PBE run on PtPdTe4 (P21/c), (001) surface, 6.6 Å film (remark: doubtful: it includes the strain energy of another functional's geometry) finished: surface energy σ = 0.09 J/m²
PW91 run on Hf2PtNiSn2 (#160), (11-20) surface plane, film thickness 4.4 Å (remark: doubtful: it includes the strain energy of another functional's geometry) finished: surface energy σ = 1.71 J/m²
PBEsol run on TaNbTe8 (#89), (1 0 0) surface plane, film thickness 19.4 Å finished: surface energy σ = 0.15 J/m²
PBE run on Al3As2Bi (#119), (1 0 0) surface plane, film thickness 8.3 Å (remark: doubtful: it includes the strain energy of another functional's geometry) finished: surface energy σ = 0.52 J/m²